First-principles data

wurtz-stannite Cu2CdSiS4, at 5 GPa by r2SCAN meta-GGA => longest distance from Cd to its first shell of neighbours 2.513 Å, change in volume -5.315 %
CdZn3S4 [Amm2], +0.8% biaxial strain in the (001) plane by r2SCAN meta-GGA => longest distance from Cd to its first shell of neighbours 2.501 Å, strain normal to the (001) plane -1.026 %